Task: estimate the PBE result for LaN2Y in R-3m.
Answer: mass per unit volume 6.380 g cm⁻³ and average nearest-neighbour interatomic distance 2.529 Å